DFT results

KAgSn3 (I4mm) was studied in Ziman's formula (on r2SCAN's electron-phonon coupling, with PBEsol's spin-orbit correction), where its temperature coefficient of the phonon-limited resistivity at 300 K (r2SCAN, with any spin-orbit correction) equals 0.342 % per K.
cubic GeTe was studied in HSE06, where its calculated band gap equals 0.44 eV. In the lab, GeTe (R3m) shows an optical gap of 0.8 eV (crystalline, approximate absorption edge, probably Burstein-shifted above the true gap).
Within r2SCAN, Sr2CuGa3 (P6/mmm) is found to have an E_f of -0.43 eV atom⁻¹.
YMoN2 (No. 2) was studied in r2SCAN, where its E_f equals -1.17 eV atom⁻¹.
Within r2SCAN, the (101) surface of Na4SnO4 (P-1) is found to have a specific surface energy of 0.60 J/m^2.
Ti2VMo2 (R-3m) was studied in r2SCAN (remark: the magnetic order is undecided), where its largest atomic magnetic moment equals 0.30 Bohr magnetons, its saturation magnetisation μ_0M_s equals 0.09 T and its magnitude of the spin polarisation of the Fermi-level density of states equals 0.00 %.
Sn3Se2S2 (No. 12) was studied in optB86b-vdW, where its chain binding energy equals 348 meV/Å.
beta-GaO(OH) was studied in r2SCAN, where its K0 equals 153 GPa.
SrCa3La2As2O12 (No. 1) was studied in r2SCANh, where its static εr equals 17.0.
BeCdSi2P4 (No. 82) was studied in r2SCANh, where its high-frequency dielectric constant ε∞ equals 8.86, its min ω_opt(Γ) equals 110 cm⁻¹ and its highest zone-centre phonon wavenumber with the longitudinal-optical (LO) correction equals 552 cm⁻¹.
Sr3(BO3)2 (No. 167) (temperature: 300) was studied in Boltzmann equation in the hybrid HSE06, where its HSE06 mean relative line width of the phonon modes at 300 K from the Peierls-Boltzmann equation equals 8.57 %.
Within PBEsol+DMFT at 600 K with no U on the anions, CaFeO2 (P-421m) is found to have a DMFT absorption onset (α = 5 μm⁻¹) in the insulating state of 1.9 eV, an optical absorption coefficient α at λ = 633 nm (DMFT) of 5.5 per μm, a R(633 nm) from DMFT of 17 %, an Eg (paramagnetic, DMFT optics) of 1.1 eV and a solar absorptance αs of the 200 nm insulating film (DMFT) of 50 %.